Compound  Symmetry  Functional  Remark  Highest zone-center phonon frequency [cm⁻¹]
In₃BN₄  P4̄3m, #215  HSE06  without LO-TO splitting  704